First-principles data

wurtzite aluminum nitride, Cr_{Al}, charge +2, spin 1/2, about Cs symmetry, nucleus: Al with 4 N at 1.87 to 1.97 Å, 3.12 Å from the atom with the most spin, mean of 2 alike by DD-PBE0 on HSE06 geometries -> quadrupole coupling eQVzz/h of ²⁷Al 8.27 MHz, net spin on the atom (in its Voronoi cell) 0.005 electrons
alpha-alumina, Y_{Al}-Zn_{Al} associate, charge 0, spin 1/2, about C1 symmetry, nucleus: Al with 6 O at 1.82 to 1.98 Å, 1.98 Å from the atom with the most spin by PBEsol on HSE06 geometries -> quadrupole coupling eQVzz/h of ²⁷Al -3.60 MHz, net spin on the atom (in its Voronoi cell) -0.005 electrons